Computed values

- low-density a-InGaZnO4 (ρ = 5.53 g/cm³), O atom (bonded to 1 In and 3 Zn; 3.32 Å from the defect) at an O vacancy holding one H (charge -1; as H on metal; the missing O was bonded to 2 In and 1 Zn; nearest metals In at 2.0 Å, In at 2.1 Å, Zn at 2.7 Å, Zn at 3.5 Å and In at 3.6 Å): HSE06 on r²SCAN geometries (remark: such values missed their lab check; a learned potential made the glass; it may ionize in a larger cell; metals trap two of the electrons, and in HSE06 such forms are almost never as stable as charge +1) quadrupole coupling C_Q of ¹⁷O 2.27 MHz